DFT results

| compound | space group | method | enthalpy of mixing ΔH_mix from the Imm2 end members Ag₂GeTe₃ and Ag₂SiTe₃ [meV atom⁻¹] |
|---|---|---|---|
| ordered Ag₂Si₀.₅Ge₀.₅Te₃ | Cm | N12 | -2.084 |